Simulation summary

Calculations on the first intermediate along the pathway for aqueous Si–N cleavage by HF in SiCN modeled as the Si(CH3)2(NH2)-NHSiH3 cluster (3 further explicit waters, etchant at 1 mol/L, associative path; at this point: adduct) with ωB97M-V/SMD//B3LYP-D4 yield a Si-N Wiberg bond order (bond to the leaving group) of 0.75, an intrinsic atomic orbital charge on the central Si of 1.62 e, an intrinsic atomic orbital charge on the leaving N of -1.15 e and a Si-F Wiberg bond order (new bond) of 0.43.
With ωB97M-V/SMD//B3LYP-D4, we obtain for the first intermediate in the aqueous cleavage of the Si-N bond of Si(NHSiH3)2(OH)-NHSiH3 (a cluster model of silicon nitride) by water (helped by F⁻) (3 further explicit waters, etchant at 1 mol/L, associative path; at this point: adduct) a Si-N Wiberg bond order (bond to the leaving group) of 0.67, an intrinsic atomic orbital charge on the central Si of 1.72 e and an intrinsic atomic orbital charge on the leaving N of -1.15 e.